Computed values

| compound | symmetry | case | theory | remark | formation energy [eV] |
|---|---|---|---|---|---|
| FeCoSn4 | I422 | neutral Sn vacancy, 24-atom cell, from the pure elements | vdW-DF-cx | doubtful: it includes the strain energy of another functional's geometry | 1.37 |
| tetragonal CoIr2Mn | P4/mmm | N_i[0] defect, 32 atoms per supercell, pure elements as reference | LDA | doubtful: it includes the strain energy of another functional's geometry | -0.85 |
| monoclinic Ir3Ba2O8 | C2/m | V_Ba[0] defect, 26 atoms per supercell, pure elements as reference | PBEsol | - | 5.61 |
| monoclinic Nb5Ta6 | C2/m | V_Ta[0] defect (site 3 of 3), Ta-rich limit, 33-atom supercell | vdW-DF3-opt2 | doubtful: it includes the strain energy of another functional's geometry | 3.14 |
| orthorhombic SnSi4Ge5 | Imm2 | Sn_Ge[0] defect (site 5 of 5), 30 atoms per supercell, pure elements as reference | AM05 | doubtful: it includes the strain energy of another functional's geometry | 0.33 |
| tetragonal germanium (Ge) | P4_2/mnm | V_Ge[0] defect (site 1 of 2), 48 atoms per supercell, pure elements as reference | r2SCAN | doubtful | 3.53 |
| tetragonal In8RhSc2 | P4/mmm | V_In[0] defect (site 2 of 3), 33 atoms per supercell, pure elements as reference | rev-vdW-DF2 | doubtful: it includes the strain energy of another functional's geometry | 0.69 |
| rhombohedral In2LaCsBr6 | R3 | Cs_i[0] defect, 30 atoms per supercell, pure elements as reference | PBEsol | - | -0.34 |
| tetragonal ZnPt2Sc | I4/mmm | Sc_Pt[0] defect, 32 atoms per supercell, pure elements as reference | vdW-DF3-opt1 | doubtful: it includes the strain energy of another functional's geometry | 1.41 |
| trigonal PbNaCsF6 | P312 | V_F[0] defect, 27 atoms per supercell, pure elements as reference | SevenNet-0+D3(BJ) (machine-learned potential) | - | 2.58 |
| SnGe9 | I-4m2 | neutral Ge vacancy (site 5 of 5), 30-atom cell, Ge-rich | LDA | - | 1.80 |
| trigonal Cu2RuBa3O9 | P-3m1 | V_Ba[0] defect (site 1 of 2), 30 atoms per supercell, pure elements as reference | HSE06 | doubtful: it includes the strain energy of another functional's geometry | 9.59 |
| Ga2AlB2As5 | R3m | neutral As vacancy (next to 3 Al and 1 Ga), 30-atom cell, from the pure elements | vdW-DF3-opt1 | doubtful: it includes the strain energy of another functional's geometry | 2.11 |
| orthorhombic W4NbTiN6 | Pmm2 | V_W[0] defect (site 1 of 2), 48 atoms per supercell, pure elements as reference | PET-MAD-S 1.6 (machine-learned potential) | - | -1.66 |
| hexagonal In3Y10Te3 | P-62m | V_Te[0] defect, 32 atoms per supercell, pure elements as reference | r2SCAN | - | 4.33 |
| trigonal Zn3Hg2CdS6 | P3m1 | Cd_i[0] defect, 48 atoms per supercell, pure elements as reference | r²SCAN+D3(BJ) | - | 0.86 |
| rhombohedral ZnMg5 | R32 | V_Mg[0] defect (next to 10 Mg and 2 Zn), Zn-rich limit, 48-atom supercell | HSE06 | doubtful: it includes the strain energy of another functional's geometry | 0.77 |
| monoclinic Zn2Rb2OS2 | C2/m | V_Zn[0] defect, 28 atoms per supercell, pure elements as reference | GAM | doubtful: it includes the strain energy of another functional's geometry | 3.72 |
| monoclinic Ga2InB2As5 | Cm | V_As[0] defect (site 1 of 5), 30 atoms per supercell, pure elements as reference | LDA | doubtful: it includes the strain energy of another functional's geometry | 0.81 |
| tetragonal Zr6HfMg | P4/mmm | Zr_Hf[0] defect, 32 atoms per supercell, pure elements as reference | r²SCAN+D3(BJ)+SOC | - | 0.03 |
| CsLiMgS2 | I-4m2 | neutral Li vacancy, 25-atom cell, from the pure elements | PBEsol | - | 3.54 |
| Ca3La5Se8 | R-3m | neutral Se vacancy (next to 3 Ca and 3 La), 32-atom cell, from the pure elements | PBEsol | - | 4.52 |
| trigonal AlFeF6 | P-31c | Al_i[0] defect, 48 atoms per supercell, pure elements as reference | r2SCAN | doubtful | -4.10 |
| orthorhombic Ni3La4Sb8 | Fmm2 | V_Sb[0] defect (site 2 of 3), 30 atoms per supercell, pure elements as reference | r2SCAN | - | 1.15 |
| MoPd6Zn | P4/mmm | neutral Mo vacancy, 32-atom cell, from the pure elements | PBEsol | - | 1.52 |
| monoclinic NbCaSi2O7 | C2 | V_O[0] defect (site 1 of 4), 33 atoms per supercell, pure elements as reference | PBEsol | - | 5.54 |
| tetragonal ZnPd6Zr | P4/mmm | Pd_Zn[0] defect, 32 atoms per supercell, pure elements as reference | PBEsol | - | 1.30 |
| Mo4S3Se2Te3 | Pm | neutral Mo vacancy (next to 4 S and 2 Te), 24-atom cell, from the pure elements | TM | doubtful: it includes the strain energy of another functional's geometry | 4.96 |
| tetragonal ZnIr2Sc3 | P4/mmm | Ir_Sc[0] defect (14-fold site), 24 atoms per supercell, pure elements as reference | PET-MAD-S 1.6 (machine-learned potential) | - | 1.51 |
| ZrSSe | P3m1 | neutral S-on-Se antisite (site 1 of 4), 36-atom cell, from the pure elements | TM | doubtful: it includes the strain energy of another functional's geometry | -0.36 |
| tetragonal IrY4Mg3 | P4/mmm | Y_Ir[0] defect, 32 atoms per supercell, pure elements as reference | PET-MAD-S 1.6 (machine-learned potential) | - | 2.91 |
| tetragonal Al4Mo9Nb3 | P-4m2 | Mo_Al[0] defect (next to 10 Mo and 2 Nb), 32 atoms per supercell, pure elements as reference | r2SCAN | - | 1.44 |